Computed values

BaAlBTiO6 (R3) | LDA (remark: doubtful: it includes the strain energy of another functional's geometry) | BaB2TiO6–BaAl2TiO6 mixing energy (R-3 endmembers as reference): 75.37 meV/atom